DFT results

We ran r²SCAN on Cl on Sc sites at the coincidence-matched interface of Si-terminated 3C-SiC(111) with Al3Sc(111) (substituting on the most open Sc site, one solute atom per 1.16 nm², matched at 4:13 surface cells, rotated by 13.9°, SiC strained by 4.1% and 4.1%) (remark: not checked against measurements; an idealized interface, with no sites tried inside the SiC; the solute relaxes over 1 Å off that site) and found that its segregation energy from substitutional solution in the Al3Sc bulk (negative when the solute is bound) is -1.55 eV.
We ran r²SCAN on Ru_Sc substitutional defect at the coincidence-site interface of Al3Sc(111) and TiN(111), the latter Ti-terminated (substituting for Sc 3.6 Å from the interface plane, one solute atom per 0.87 nm², matched at 1:4 surface cells, rotated by 0°, TiN strained by -3.4% and -3.4%) (remark: not checked against measurements; an idealized interface, with no sites tried inside the TiN) and found that its segregation energy from substitutional solution in the Al3Sc bulk (negative when the solute is bound) is -0.01 eV.
We ran r2SCAN+rVV10 on Cu substituting for Al at the coincidence interface of Al3Sc(111) with two sheets of graphene (substituting on the most open Al site, one solute atom per 0.87 nm², matched at 3:16 surface cells, rotated by 30°, graphene strained by 1.8% and 1.8%) (remark: not checked against measurements; an idealized interface, with no sites tried inside the graphene) and found that its segregation energy from substitutional solution in the Al3Sc bulk (negative when the solute is bound) is 0.56 eV.
We ran r²SCAN on Mo_Al at the Σ5 (310)[001] STGB in L1₂ Al3Sc (substituting for Al 2.2 Å from the boundary plane, one solute atom per 1.06 nm²) (remark: not checked against measurements) and found that its segregation energy from substitutional solution in the Al3Sc bulk (negative when the solute is bound) is -0.22 eV.
When P on Al sites at the coincidence-matched interface of N-terminated wurtzite AlN(000-1) with Al3Sc(111) (one solute atom per 1.16 nm², matched at 4:13 surface cells, rotated by 13.9°, AlN strained by 3.2% and 3.2%) is calculated with GGA-PBEsol (remark: not checked against measurements; an idealized interface, with no sites tried inside the AlN), the solute binding energy at the most stable site relative to a substitutional site in bulk Al3Sc, negative if bound is -0.82 eV.